First-principles data

hexagonal As3In2Sb [P-6m2], V_Sb^0, 24-atom supercell, elemental reference states by MACE-MPA-0 (machine-learned potential) => ΔE_f 0.91 eV
triclinic sodium silver bismuth sulfide (Na2AgBi3S6) [P-1] by HSE06@PBE => calculated widest band gap in the vicinity of the Fermi level 1.579 eV, calculated energy separation between the highest filled and lowest empty states 1.579 eV
In3Al2P5 [Cm], neutral Al vacancy (site 1 of 2), 30-atom cell, from the pure elements by GGA-PBE => ΔE_f 4.74 eV
monoclinic gallium aluminum sulfide (GaAlS3) [C2/m], (001) facet, 13.8-Å-thick slab by GGA-PBE => calculated E_g 1.39 eV
monoclinic AsPSi2 [Cm] by HSE06@PBE => calculated E_g^dir 1.277 eV
cubic caesium chloride (CsCl) [Pm-3m], Se_Cl, 1/16 substitution by GGA-PBEsol (remark: doubtful: it includes the strain energy of another functional's geometry) => ΔE_sub 3.45 eV
L12 Ni3Pd [Pm-3m] by GGA-PBEsol => near-Fermi-level density of states (DOS, window half-width ≈ 0.4 eV) 1.496 states/eV per atom, spin polarization near E_F -63.44 %, G_Hill 97.99 GPa, Young's modulus (Voigt–Reuss–Hill average) 255.8 GPa, ω_max(Γ) of the simulation cell 277.2 1/cm, largest on-site spin moment 0.745 μB
orthorhombic GaAl2Bi3 intermetallic [Imm2], (010) facet, 13.5-Å-thick slab by revPBE => calculated E_g^dir 0.300 eV